DFT results

At the r²SCAN with spin–orbit coupling level, holes in tetragonal KH4F5 in I41/a (remark: The holes are so heavy that they may hop rather than move in bands, which the calculation assumes) shows a thermopower S with 1e+18 carriers/cm³ at 900 K of 972 μV K⁻¹, a thermopower S with 1e+19 carriers/cm³ at 900 K of 774 μV K⁻¹, a thermopower S with 1e+20 carriers/cm³ at 900 K of 576 μV K⁻¹ and a thermopower S with 1e+21 carriers/cm³ at 900 K of 378 μV K⁻¹. According to hybrid DFT (HSE06), electrons in zircon-type holmium orthovanadate has a thermopower S with 1e+18 carriers/cm³ at 900 K of -653 μV K⁻¹, a thermopower S with 1e+19 carriers/cm³ at 900 K of -455 μV K⁻¹, a thermopower S with 1e+20 carriers/cm³ at 900 K of -261 μV K⁻¹ and a thermopower S with 1e+21 carriers/cm³ at 900 K of -99 μV K⁻¹. At the HSE06 with spin–orbit coupling level, electrons in rhombohedral cadmium chloride in R-3m shows a thermopower S with 1e+18 carriers/cm³ at 900 K of -510 μV K⁻¹, a thermopower S with 1e+19 carriers/cm³ at 900 K of -314 μV K⁻¹ and a thermopower S with 1e+20 carriers/cm³ at 900 K of -138 μV K⁻¹. According to r²SCAN with spin–orbit coupling, holes in LiSbS2 in C2/c (remark: The undoped crystal's own electrons and holes change the coefficient by 10 μV/K or more up to 10¹⁸ per cm³ at 600 K and up to 10¹⁹ at 900 K, and the second set's often at heavier doping and lower temperature too. Those values hang on the gap, and on giving electrons and holes the same relaxation time. r2SCAN usually makes a gap too narrow. HSE06 gives these bands a gap of 0.92 eV) has a thermopower S with 1e+18 carriers/cm³ at 900 K of 42 μV K⁻¹, a thermopower S with 1e+19 carriers/cm³ at 900 K of 276 μV K⁻¹ and a thermopower S with 1e+20 carriers/cm³ at 900 K of 140 μV K⁻¹. At the r²SCAN with spin–orbit coupling level, electrons in PtTiO4 in I41md (remark: The undoped crystal's own electrons and holes change the coefficient by 10 μV/K or more up to 10¹⁸ per cm³ at 900 K, and the second set's often at heavier doping and lower temperature too. Those values hang on the gap, and on giving electrons and holes the same relaxation time. r2SCAN usually makes a gap too narrow. HSE06 gives these bands a gap of 2.34 eV) shows a thermopower S with 1e+18 carriers/cm³ at 900 K of -491 μV K⁻¹, a thermopower S with 1e+19 carriers/cm³ at 900 K of -515 μV K⁻¹, a thermopower S with 1e+20 carriers/cm³ at 900 K of -324 μV K⁻¹ and a thermopower S with 1e+21 carriers/cm³ at 900 K of -151 μV K⁻¹. At the r²SCAN with spin–orbit coupling level, holes in triclinic TlC3H2Se in P-1 shows a thermopower S with 1e+18 carriers/cm³ at 900 K of 711 μV K⁻¹, a thermopower S with 1e+19 carriers/cm³ at 900 K of 514 μV K⁻¹, a thermopower S with 1e+20 carriers/cm³ at 900 K of 317 μV K⁻¹ and a thermopower S with 1e+21 carriers/cm³ at 900 K of 129 μV K⁻¹. According to r²SCAN with spin–orbit coupling, holes in Heusler InAg2Li (remark: The undoped crystal's own electrons and holes change the coefficient by 10 μV/K or more up to 10²¹ per cm³ at 300 K, up to 10²¹ at 600 K and up to 10²¹ at 900 K, and the second set's often at heavier doping and lower temperature too. Those values hang on the overlap, and on giving electrons and holes the same relaxation time. r2SCAN can close a real gap) has a thermopower S with 1e+18 carriers/cm³ at 900 K of 1 μV K⁻¹, a thermopower S with 1e+19 carriers/cm³ at 900 K of 1 μV K⁻¹, a thermopower S with 1e+20 carriers/cm³ at 900 K of 1 μV K⁻¹ and a thermopower S with 1e+21 carriers/cm³ at 900 K of 0 μV K⁻¹. At the r²SCAN with spin–orbit coupling level, holes in rhombohedral IrInSe3 in R-3 (remark: The undoped crystal's own electrons and holes change the coefficient by 10 μV/K or more up to 10¹⁸ per cm³ at 300 K, up to 10²⁰ at 600 K and up to 10²⁰ at 900 K, and the second set's often at heavier doping and lower temperature too. Those values, of which some even have their sign reversed, hang on the gap, and on giving electrons and holes the same relaxation time. r2SCAN usually makes a gap too narrow. HSE06 gives these bands a gap of 0.73 eV) shows a thermopower S with 1e+18 carriers/cm³ at 900 K of -118 μV K⁻¹, a thermopower S with 1e+19 carriers/cm³ at 900 K of -86 μV K⁻¹, a thermopower S with 1e+20 carriers/cm³ at 900 K of 225 μV K⁻¹ and a thermopower S with 1e+21 carriers/cm³ at 900 K of 183 μV K⁻¹. At the r²SCAN with spin–orbit coupling level, electrons in monoclinic PdHgP2O7 in C2/c shows a thermopower S with 1e+18 carriers/cm³ at 900 K of -748 μV K⁻¹, a thermopower S with 1e+19 carriers/cm³ at 900 K of -550 μV K⁻¹, a thermopower S with 1e+20 carriers/cm³ at 900 K of -352 μV K⁻¹ and a thermopower S with 1e+21 carriers/cm³ at 900 K of -155 μV K⁻¹. At the HSE06 with spin–orbit coupling level, electrons in TlIO3 in R3m shows a thermopower S with 1e+18 carriers/cm³ at 900 K of -556 μV K⁻¹, a thermopower S with 1e+19 carriers/cm³ at 900 K of -360 μV K⁻¹ and a thermopower S with 1e+20 carriers/cm³ at 900 K of -178 μV K⁻¹. At the r²SCAN with spin–orbit coupling level, holes in BiAlO3 in R3m shows a thermopower S with 1e+18 carriers/cm³ at 900 K of 787 μV K⁻¹, a thermopower S with 1e+19 carriers/cm³ at 900 K of 590 μV K⁻¹, a thermopower S with 1e+20 carriers/cm³ at 900 K of 397 μV K⁻¹ and a thermopower S with 1e+21 carriers/cm³ at 900 K of 236 μV K⁻¹. At the r²SCAN with spin–orbit coupling level, electrons in tetragonal InHg2AgTe4 in I-42m (remark: The undoped crystal's own electrons and holes change the coefficient by 10 μV/K or more up to 10¹⁸ per cm³ at 300 K, up to 10¹⁸ at 600 K and up to 10¹⁹ at 900 K, and the second set's often at heavier doping and lower temperature too. Those values hang on the gap, and on giving electrons and holes the same relaxation time. r2SCAN usually makes a gap too narrow. HSE06 gives these bands a gap of 0.25 eV) shows a thermopower S with 1e+18 carriers/cm³ at 900 K of -64 μV K⁻¹ and a thermopower S with 1e+19 carriers/cm³ at 900 K of -94 μV K⁻¹. According to HSE06 with spin–orbit coupling, electrons in tetragonal AlHg2AgSe4 in I-42m has a thermopower S with 1e+18 carriers/cm³ at 900 K of -344 μV K⁻¹ and a thermopower S with 1e+19 carriers/cm³ at 900 K of -168 μV K⁻¹. According to HSE06 with spin–orbit coupling, electrons in orthorhombic strontium orthogermanate in Fddd has a thermopower S with 1e+18 carriers/cm³ at 900 K of -521 μV K⁻¹, a thermopower S with 1e+19 carriers/cm³ at 900 K of -324 μV K⁻¹ and a thermopower S with 1e+20 carriers/cm³ at 900 K of -145 μV K⁻¹. At the r²SCAN with spin–orbit coupling level, holes in rhombohedral ZrIn3Y3Se8 in R-3m (remark: The undoped crystal's own electrons and holes change the coefficient by 10 μV/K or more up to 10¹⁸ per cm³ at 300 K, up to 10¹⁹ at 600 K and up to 10¹⁹ at 900 K, and the second set's often at heavier doping and lower temperature too. Those values hang on the gap, and on giving electrons and holes the same relaxation time. r2SCAN usually makes a gap too narrow. HSE06 gives these bands a gap of 0.48 eV) shows a thermopower S with 1e+18 carriers/cm³ at 900 K of 104 μV K⁻¹, a thermopower S with 1e+19 carriers/cm³ at 900 K of 137 μV K⁻¹ and a thermopower S with 1e+20 carriers/cm³ at 900 K of 111 μV K⁻¹. At the HSE06 with spin–orbit coupling level, electrons in triclinic Al4Ba3O9 in P-1 shows a thermopower S with 1e+18 carriers/cm³ at 900 K of -531 μV K⁻¹, a thermopower S with 1e+19 carriers/cm³ at 900 K of -335 μV K⁻¹ and a thermopower S with 1e+20 carriers/cm³ at 900 K of -152 μV K⁻¹. According to HSE06 with spin–orbit coupling, electrons in orthorhombic AlZnON in Pmc21 has a thermopower S with 1e+18 carriers/cm³ at 900 K of -477 μV K⁻¹, a thermopower S with 1e+19 carriers/cm³ at 900 K of -282 μV K⁻¹ and a thermopower S with 1e+20 carriers/cm³ at 900 K of -113 μV K⁻¹. At the r²SCAN with spin–orbit coupling level, holes in orthorhombic CdMg2TeSe2 in Cmc21 shows a thermopower S with 1e+18 carriers/cm³ at 900 K of 733 μV K⁻¹, a thermopower S with 1e+19 carriers/cm³ at 900 K of 535 μV K⁻¹, a thermopower S with 1e+20 carriers/cm³ at 900 K of 338 μV K⁻¹ and a thermopower S with 1e+21 carriers/cm³ at 900 K of 153 μV K⁻¹. According to r²SCAN with spin–orbit coupling, electrons in cubic calcium indate in Fd-3m has a thermopower S with 1e+18 carriers/cm³ at 900 K of -490 μV K⁻¹, a thermopower S with 1e+19 carriers/cm³ at 900 K of -295 μV K⁻¹ and a thermopower S with 1e+20 carriers/cm³ at 900 K of -123 μV K⁻¹. At the r²SCAN with spin–orbit coupling level, holes in alpha-HgI2 in P42/nmc shows a thermopower S with 1e+18 carriers/cm³ at 900 K of 650 μV K⁻¹, a thermopower S with 1e+19 carriers/cm³ at 900 K of 457 μV K⁻¹, a thermopower S with 1e+20 carriers/cm³ at 900 K of 272 μV K⁻¹ and a thermopower S with 1e+21 carriers/cm³ at 900 K of 132 μV K⁻¹. According to HSE06 with spin–orbit coupling, holes in wurtz-stannite ZnAg2SiS4 has a thermopower S with 1e+18 carriers/cm³ at 900 K of 717 μV K⁻¹, a thermopower S with 1e+19 carriers/cm³ at 900 K of 519 μV K⁻¹, a thermopower S with 1e+20 carriers/cm³ at 900 K of 322 μV K⁻¹ and a thermopower S with 1e+21 carriers/cm³ at 900 K of 139 μV K⁻¹. According to r²SCAN with spin–orbit coupling, holes in trigonal AlGa2La3O9 in P-3m1 has a thermopower S with 1e+18 carriers/cm³ at 900 K of 895 μV K⁻¹, a thermopower S with 1e+19 carriers/cm³ at 900 K of 697 μV K⁻¹, a thermopower S with 1e+20 carriers/cm³ at 900 K of 499 μV K⁻¹ and a thermopower S with 1e+21 carriers/cm³ at 900 K of 302 μV K⁻¹. At the r²SCAN with spin–orbit coupling level, electrons in monoclinic CdCu2SiTeS3 in Cm shows a thermopower S with 1e+18 carriers/cm³ at 900 K of -461 μV K⁻¹, a thermopower S with 1e+19 carriers/cm³ at 900 K of -279 μV K⁻¹ and a thermopower S with 1e+20 carriers/cm³ at 900 K of -142 μV K⁻¹. At the HSE06 with spin–orbit coupling level, holes in hexagonal tungsten disilicide in P6222 shows a thermopower S with 1e+18 carriers/cm³ at 900 K of 12 μV K⁻¹, a thermopower S with 1e+19 carriers/cm³ at 900 K of 127 μV K⁻¹, a thermopower S with 1e+20 carriers/cm³ at 900 K of 253 μV K⁻¹ and a thermopower S with 1e+21 carriers/cm³ at 900 K of 117 μV K⁻¹. At the HSE06 with spin–orbit coupling level, holes in monoclinic Sr6CuC2N7 in P21/c (remark: The holes are so heavy that they may hop rather than move in bands, which the calculation assumes) shows a thermopower S with 1e+18 carriers/cm³ at 900 K of 811 μV K⁻¹, a thermopower S with 1e+19 carriers/cm³ at 900 K of 613 μV K⁻¹, a thermopower S with 1e+20 carriers/cm³ at 900 K of 414 μV K⁻¹ and a thermopower S with 1e+21 carriers/cm³ at 900 K of 212 μV K⁻¹. At the HSE06 with spin–orbit coupling level, electrons in cubic AuLaBa2O6 in Fm-3m shows a thermopower S with 1e+18 carriers/cm³ at 900 K of -717 μV K⁻¹, a thermopower S with 1e+19 carriers/cm³ at 900 K of -519 μV K⁻¹, a thermopower S with 1e+20 carriers/cm³ at 900 K of -320 μV K⁻¹ and a thermopower S with 1e+21 carriers/cm³ at 900 K of -127 μV K⁻¹. At the HSE06 with spin–orbit coupling level, holes in tetragonal ZnLaSbO in P4/nmm shows a thermopower S with 1e+18 carriers/cm³ at 900 K of -50 μV K⁻¹, a thermopower S with 1e+19 carriers/cm³ at 900 K of 239 μV K⁻¹, a thermopower S with 1e+20 carriers/cm³ at 900 K of 229 μV K⁻¹ and a thermopower S with 1e+21 carriers/cm³ at 900 K of 95 μV K⁻¹. At the r²SCAN with spin–orbit coupling level, electrons in AgGaO2 in Pna21 (remark: The undoped crystal's own electrons and holes change the coefficient by 10 μV/K or more up to 10¹⁸ per cm³ at 600 K and up to 10¹⁹ at 900 K, and the second set's often at heavier doping and lower temperature too. Those values hang on the gap, and on giving electrons and holes the same relaxation time. r2SCAN usually makes a gap too narrow. HSE06 gives these bands a gap of 1.78 eV) shows a thermopower S with 1e+18 carriers/cm³ at 900 K of -301 μV K⁻¹, a thermopower S with 1e+19 carriers/cm³ at 900 K of -253 μV K⁻¹ and a thermopower S with 1e+20 carriers/cm³ at 900 K of -109 μV K⁻¹. At the r²SCAN with spin–orbit coupling level, holes in Ba3Sc2S6 in I4/mmm shows a thermopower S with 1e+18 carriers/cm³ at 900 K of 610 μV K⁻¹, a thermopower S with 1e+19 carriers/cm³ at 900 K of 414 μV K⁻¹, a thermopower S with 1e+20 carriers/cm³ at 900 K of 223 μV K⁻¹ and a thermopower S with 1e+21 carriers/cm³ at 900 K of 89 μV K⁻¹. At the HSE06 with spin–orbit coupling level, holes in triclinic AgCN4H4 in P-1 shows a thermopower S with 1e+18 carriers/cm³ at 900 K of 714 μV K⁻¹, a thermopower S with 1e+19 carriers/cm³ at 900 K of 516 μV K⁻¹, a thermopower S with 1e+20 carriers/cm³ at 900 K of 319 μV K⁻¹ and a thermopower S with 1e+21 carriers/cm³ at 900 K of 134 μV K⁻¹. According to HSE06 with spin–orbit coupling, holes in tetragonal SnCd2GeAs4 in I-4 has a thermopower S with 1e+18 carriers/cm³ at 900 K of -25 μV K⁻¹, a thermopower S with 1e+19 carriers/cm³ at 900 K of 380 μV K⁻¹, a thermopower S with 1e+20 carriers/cm³ at 900 K of 234 μV K⁻¹ and a thermopower S with 1e+21 carriers/cm³ at 900 K of 103 μV K⁻¹. According to r²SCAN with spin–orbit coupling, electrons in LaF3 in P63/mmc (remark: The electrons are so heavy that they may hop rather than move in bands, which the calculation assumes) has a thermopower S with 1e+18 carriers/cm³ at 900 K of -968 μV K⁻¹, a thermopower S with 1e+19 carriers/cm³ at 900 K of -770 μV K⁻¹, a thermopower S with 1e+20 carriers/cm³ at 900 K of -572 μV K⁻¹ and a thermopower S with 1e+21 carriers/cm³ at 900 K of -373 μV K⁻¹.